Computed values

r2SCAN run on VW2C2 (space group Immm) (remark: without LO-TO splitting) finished: highest zone-center phonon = 700 cm-1
r2SCAN run on In5As2P3 (space group R3m) finished: electron effective mass = 0.04 m_e
vdW-DF3-opt2 run on PdIn (space group P2_13) finished: volume = 18 Å³/atom
r2SCAN run on InGa3S4Te2 (space group Cm) finished: electron effective mass = 0.28 m_e
EAM (force field) run on L21 TiCo2Al, +2% strain applied along the [110] axis (remark: doubtful) finished: lowest optical phonon at the zone centre (negative if imaginary) = 167.7 cm⁻¹
HSE06 run on InGa3P2As2 (space group Amm2) (remark: without LO-TO splitting) finished: highest zone-center phonon = 350 cm-1
PET-OMAD-S (machine-learned potential) run on Ti3MoN4 (space group P-6m2) finished: shear modulus (Hill average) = 200.6 GPa, Young's modulus (Hill average) = 484.9 GPa, elastic constant C11 = 527.5 GPa, elastic constant C12 = 121.6 GPa, elastic constant C13 = 121.0 GPa, elastic constant C33 = 741.8 GPa
r2SCAN run on Sn2Si5Ge (space group Pm) finished: density = 3.938 g/cm³, mean distance to the nearest neighbour = 2.416 Å, lattice constant a = 6.701 Å, lattice constant b = 4.038 Å, lattice constant c = 7.022 Å, β of the conventional cell = 90.03 °
r2SCAN run on Nb4CN3 (space group P-3m1) finished: resistivity from phonons at 300 K (in the basal plane) = 22.11 μΩ cm, resistivity from phonons at 300 K (along c) = 53.75 μΩ cm, electron-phonon coupling constant λ = 0.312, electrons' mean free path at 300 K = 8.455 nm
LDA run on Cs2N3I (space group P4/mbm), keeping the Rb2N3I lattice finished: calculated band gap = 4.2 eV
optB88-vdW run on TiZrGeSe6 (space group R3) finished: density of states within about 0.2 eV of the Fermi level = 0.383 states/eV per atom
PBEsol run on Zn3MoO6 (space group R3), -1% (0001) biaxial strain finished: static dielectric constant = 28